| formula | space group | system | functional | density of states within about 0.4 eV of the Fermi energy [states/eV per atom] |
|---|---|---|---|---|
| Sc10Ga3Sb3 | P-62m | neutral Sc-on-Sb antisite, 32-atom cell | DFT (r2SCAN) | 0.812 |